{"compound": "MnP-type WP", "system": "neutral interstitial H atom, 32-atom host supercell", "method": "PBE", "largest displacement of a host atom [Å]": 0.057}
{"compound": "MgCd₂Cl₆", "space_group": "P-31m", "system": "2D sheet, 2L", "method": "HSE06@PBE", "electron affinity (EA) [eV]": 3.54}
{"compound": "SiSe₂", "space_group": "I-42d", "method": "PBEsol", "ΔE_f [eV per atom]": -0.40, "experiment": "SiSe2 (phase not stated): formation enthalpy = -177.6 kJ/mol (single crystal, 298.15 K, fluorine combustion calorimetry)"}
{"compound": "GaAl5N6", "space_group": "P31m", "system": "neutral N vacancy (site 3 of 3), 36-atom cell", "method": "r²SCAN+rVV10", "total magnetization of the cell [μ_B]": 1, "largest single-site spin moment (m_max) [μ_B]": 0.201}
{"compound": "In₅GaSe₆", "system": "2D sheet", "method": "PBEsol", "avg. NN distance r_NN [Å]": 2.595, "vertical distance between the top and bottom atoms [Å]": 5.723, "cell parameter a [Å]": 3.933, "unit-cell edge length b [Å]": 23.87, "average distance from Ga to its 4 nearest neighbors [Å]": 2.519, "average distance from In to its 4 nearest neighbors [Å]": 2.664}
{"compound": "Sr₂HfRuO₆", "space_group": "I4/m", "system": "(100)-oriented surface, 5.6 Å thick layer", "method": "PW91", "largest single-site spin moment (m_max) [μ_B]": 1.275}
{"compound": "BiSbSeTe₂", "space_group": "Pm", "system": "2D sheet, 2L", "method": "HSE06@PBE", "calculated minimum direct band gap [eV]": 0.693}
{"compound": "δ′-LiAl₃", "method": "PBEsol", "cell parameter a [Å]": 4.001, "density [g/cm^3]": 2.278, "avg. NN distance r_NN [Å]": 2.829, "smallest interatomic separation [Å]": 2.829, "experiment": "a = 4.01 Å (δ' (L1_2), precipitate in Al-Li alloys)"}